formula & space group & theory & remark & formation energy from the elements [eV atom⁻¹] \\
\hline
titanium molybdenum tungsten boride Ti$_3$Mo$_2$WB$_6$ & C2, #5 & LAK & doubtful: it includes the strain energy of another functional's geometry & -0.81 \\
hafnium zirconium silicide HfZrSi$_2$ & Amm2, #38 & LDA & - & -0.97 \\
barium tantalum fluoride BaTa$_2$F$_6$ & P-31m, #162 & TM & - & -2.72 \\
BaCuIn$_3$ intermetallic & Pm-3m, #221 & HSE06 & - & -0.18 \\
ZrTiPSe$_2$ & P2/m, #10 & HSE06+D3(BJ) & - & -1.41 \\
Nb$_2$NiRh$_3$Al$_6$ intermetallic & I4mm, #107 & PET-OMat-S (machine-learned potential) & - & -0.74 \\
IrPtSi & F-43m & vdW-DF3-opt2 & - & -0.64 \\
CuSbSe & Pmn2$_1$, #31 & PET-OMat-S (machine-learned potential) & - & -0.08 \\
cesium rubidium gold iodide Cs$_2$Rb$_2$AuI$_3$ & Cmmm, #65 & WC & - & -1.43 \\
In$_2$Ga$_2$PSbN$_2$ & Pm, #6 & PBEsol & - & 0.02 \\
AuIn$_3$ intermetallic & Pmm2, #25 & r²SCAN & doubtful: it includes the strain energy of another functional's geometry & -0.02 \\
silver phosphide Ag$_3$P$_{11}$ & Cm, #8 & AM05 & - & -0.03 \\